Formula; Case; Theory; Remark; Quadrupole coupling C_Q of ¹⁷O [MHz]
a-InGaZnO4; "O atom (bonded to 1 Ga and 2 Zn; 3.04 Å from the defect) at an O vacancy (charge +2; the missing O was bonded to 1 In and 3 Zn; nearest metals Zn at 2.2 Å, In at 2.2 Å, Zn at 2.4 Å, Zn at 2.5 Å and Zn at 3.3 Å)"; HSE06 on r2SCAN geometries; "such values missed their lab check; a learned potential made the glass"; 4.91